DFT results

When Ca3ZnTa4N4O8 in P-42m is calculated with LDA (remark: doubtful: it includes the strain energy of another functional's geometry), the mixing enthalpy with respect to I4/mcm CaTaNO2 and I4/mcm ZnTaNO2 is 1.341 meV/atom.